Crystal	Symmetry	Case	Theory	ΔE_sub [eV]
GaTi2N	P63/mmc, #194	mercury dopant on a gallium site, 1-in-8 replacement	PET-OMat-S (machine-learned potential)	1.04